Relaxed structures from a DFT study of the reaction RuOF4* → RuOF3* + F* on Ru(0001) precovered with 7.9 NH per nm²

They can include metastable forms and reference structures, such as a clean host or a free molecule. Learned potentials proposed many of the starting structures, and made any amorphous part.

A slab (H8N8Ru64), relaxed in rev-vdW-DF2 with the first 32 atoms held:
80
Lattice="10.8425 0 0 -5.4212 9.3898 0 0 0 22.5" pbc="T T F"
Ru 0 1.565 6
Ru 2.711 1.565 6
Ru 5.421 1.565 6
Ru 8.132 1.565 6
Ru -1.355 3.912 6
Ru 1.355 3.912 6
Ru 4.066 3.912 6
Ru 6.777 3.912 6
Ru -2.711 6.26 6
Ru 0 6.26 6
Ru 2.711 6.26 6
Ru 5.421 6.26 6
Ru -4.066 8.607 6
Ru -1.355 8.607 6
Ru 1.355 8.607 6
Ru 4.066 8.607 6
Ru 1.355 0.783 8.138
Ru 4.066 0.783 8.138
Ru 6.777 0.783 8.138
Ru 9.487 0.783 8.138
Ru 0 3.13 8.138
Ru 2.711 3.13 8.138
Ru 5.421 3.13 8.138
Ru 8.132 3.13 8.138
Ru -1.355 5.477 8.138
Ru 1.355 5.477 8.138
Ru 4.066 5.477 8.138
Ru 6.777 5.477 8.138
Ru -2.711 7.825 8.138
Ru 0 7.825 8.138
Ru 2.711 7.825 8.138
Ru 5.421 7.825 8.138
Ru 1.362 3.949 10.23
Ru 6.782 3.923 10.24
Ru -2.708 6.253 10.235
Ru -4.061 8.597 10.249
Ru 1.359 8.594 10.243
Ru 0.006 1.569 10.254
Ru 2.719 1.572 10.261
Ru 5.426 1.562 10.255
Ru 8.123 1.574 10.277
Ru -1.361 3.918 10.274
Ru 4.059 3.913 10.28
Ru 5.435 6.244 10.266
Ru 0.014 6.251 10.276
Ru 2.678 6.266 10.26
Ru -1.351 8.594 10.257
Ru 4.05 8.582 10.26
Ru 1.363 0.69 12.303
Ru -2.739 7.849 12.302
Ru 5.444 7.889 12.308
Ru 3.996 0.804 12.369
Ru 6.768 0.818 12.436
Ru 9.586 0.784 12.38
Ru -0.04 3.073 12.428
Ru -1.446 5.493 12.377
Ru 6.779 5.474 12.39
Ru -0.046 7.852 12.442
Ru 2.734 3.06 12.457
Ru 8.186 3.078 12.549
Ru 4.143 5.493 12.455
Ru 2.738 7.855 12.456
Ru 1.344 5.457 12.554
Ru 5.404 3.141 12.653
N 1.343 3.784 13.671
N -0.179 6.269 13.67
N 2.817 6.287 13.688
N 1.338 8.668 13.659
N -1.271 2.248 13.763
N 3.966 2.226 13.789
N 6.823 2.284 13.781
N 5.487 4.841 13.785
H 1.323 3.745 14.698
H -0.197 6.281 14.697
H 2.835 6.3 14.716
H 1.335 8.652 14.688
H -1.253 2.248 14.788
H 3.92 2.223 14.815
H 6.854 2.231 14.807
H 5.48 4.885 14.811
